formula; space group; system; functional; remark; surface energy [J m⁻²]
KCO2; Pbam; (010) surface, 16.6 Å film; DFT-PBE; -; 1.4
PtPdSi (1 0 0); I-4m2; 10.2 Å film; DFT-PBEsol; doubtful: it includes the strain energy of another functional's geometry; 1.5
FeCo2Si6 (10-10); P-3m1; 6.5 Å film; DFT-PBE; doubtful: it includes the strain energy of another functional's geometry; 1.8
rock salt scandium monosulphide (0 0 1); -; 7.7 Å film; DFT-PBEsol; -; 0.6
Ni3Cu2 (1 1 0); I4/mmm; 5.2 Å film; SevenNet-l3i5 (machine-learned potential); -; 1.8
PdNiSi2 (0 1 0); Pmmn; 6.6 Å film; DFT-PBEsol; -; 1.6
tetragonal BaO2; I4/mmm; (110) surface, 16.0 Å film; r2SCAN+D3(BJ); doubtful: it includes the strain energy of another functional's geometry; 0.6
WP2; Cmc21; (010) surface, 22.4 Å film; DFT (LDA); doubtful: it includes the strain energy of another functional's geometry; 1.8
GaAlNAs (11-20); P3m1; 7.1 Å film; DFT-PBEsol; -; 0.2
SrSnN2 (1 0 0); P4/nmm; 6.0 Å film; DFT-PBE; -; 0.9
CuPt-ordered Ga2AsSb; R3m; (11-20) surface, 8.3 Å film; PBE+D3(BJ); doubtful: it includes the strain energy of another functional's geometry; 0.7
ZrTi2N2O (1 1 0); I4mm; 6.6 Å film; revPBE; doubtful: it includes the strain energy of another functional's geometry; 0.9